crystal & case & functional & remark & distance from Ag to its nearest atom [Å] \\
\hline
an extra Ag atom in amorphous sp²-bonded BN & charge +1, mean over cells' lowest sites & r2SCAN & this method missed its lab check; the glass is a bond-switching model & 2.18 \\
an extra Ag atom in hydrogenated amorphous silicon carbide (SiC:H) with 42% H & charge 0, mean over cells' lowest sites & r2SCAN & this method missed its lab check; the glass is a bond-switching model & 2.00 \\